formula  system  functional  remark  log10 of the Eyring rate per bond in s⁻¹ (80 °C, 1 mol/L of etchant)
the aqueous oxidation of the Si-H bond of Si(GeH3)(OH)2-H (a cluster model of SiGe) by HO2⁻  3 further explicit waters, etchant at 1 mol/L, multistep oxidation  LC-ωPBE-D3(BJ)/SMD//B3LYP-D4  this method missed its lab check; the change with temperature is unreliable  0.3